First-principles data

* ScAgSe2 (P212121): r²SCAN enthalpy of formation -1.27 eV atom⁻¹
* cubic ordered LaAs$_{0.5}$Sb$_{0.5}$ (Fd$\bar{3}$m): PET-OMAD-S (machine-learned potential) enthalpy of formation -1.23 eV atom⁻¹
* trigonal AlCuNiHf (P$\bar{3}$m1): r2SCAN+rVV10 enthalpy of formation -0.51 eV atom⁻¹
* triclinic ZnCd$_{2}$Mg$_{2}$S$_{5}$ (P1), P1-ordered, unlike-pair fraction 50%: HSE06 enthalpy of formation -1.10 eV atom⁻¹
* monoclinic SnRuLaSi (P2$_{1}$/m): SCAN (remark: doubtful: it includes the strain energy of another functional's geometry) enthalpy of formation -0.86 eV atom⁻¹
* tetragonal YBaSe$_{2}$Cl (P4/mmm): PET-MAD-S 1.6+D3(BJ) (machine-learned potential) enthalpy of formation -2.36 eV atom⁻¹
* cubic RuTlCsCl$_{6}$ (F$\bar{4}$3m): r²SCAN enthalpy of formation -1.25 eV atom⁻¹
* TaVPd4Ni2 (C222): GGA-PBEsol enthalpy of formation -0.32 eV atom⁻¹
* hexagonal Cu$_{3}$Ge (P6$_{3}$/mmc): GGA-PBEsol enthalpy of formation -0.04 eV atom⁻¹
* monoclinic AlGa$_{3}$N$_{2}$As$_{2}$ (Pm): GGA-PBEsol enthalpy of formation -0.25 eV atom⁻¹
* orthorhombic AgCu$_{3}$ (Pmmn): HSE06 enthalpy of formation 0.07 eV atom⁻¹
* monoclinic SnCd$_{2}$GeP$_{3}$As (Pm): MACE-MPA-0 (machine-learned potential) enthalpy of formation -0.05 eV atom⁻¹
* rhombohedral TmRbO$_{2}$ (R$\bar{3}$m): MACE-MPA-0 (machine-learned potential) enthalpy of formation -2.88 eV atom⁻¹
* Ta3Nb5 (R32): GGA-PBEsol enthalpy of formation 0.11 eV atom⁻¹
* cubic HfCs$_{2}$F$_{6}$ (Fm$\bar{3}$m): HSE06 (remark: doubtful: it includes the strain energy of another functional's geometry) enthalpy of formation -3.60 eV atom⁻¹
* tetragonal Cu$_{5}$Ta$_{3}$ (P4/mmm): GGA-PBEsol enthalpy of formation 0.11 eV atom⁻¹
* monoclinic RhCoAs$_{2}$ (P2$_{1}$/m): RPA@r2SCAN enthalpy of formation -0.37 eV atom⁻¹
* orthorhombic Ga$_{3}$V$_{2}$Ti (Cmmm): WC (remark: doubtful: it includes the strain energy of another functional's geometry) enthalpy of formation -0.32 eV atom⁻¹
* rhombohedral Ag$_{6}$SbPS$_{6}$ (R3): MS2 (remark: doubtful: it includes the strain energy of another functional's geometry) enthalpy of formation -0.06 eV atom⁻¹
* tetragonal HgAg$_{2}$SbTe$_{4}$ (I$\bar{4}$2m): r²SCAN enthalpy of formation -0.06 eV atom⁻¹
* trigonal ordered Sn$_{0.5}$Ge$_{0.125}$Si$_{0.375}$ (P3m1): LDA (remark: doubtful: it includes the strain energy of another functional's geometry) enthalpy of formation 0.21 eV atom⁻¹
* Ti2WRuN4 (P-6m2): GGA-PBEsol enthalpy of formation -0.84 eV atom⁻¹
* tetragonal ZrGeSi$_{4}$N$_{8}$ (I$\bar{4}$): GGA-PBEsol enthalpy of formation -0.92 eV atom⁻¹
* monoclinic Sn$_{4}$O$_{5}$ (C2/m): WC (remark: doubtful: it includes the strain energy of another functional's geometry) enthalpy of formation -1.31 eV atom⁻¹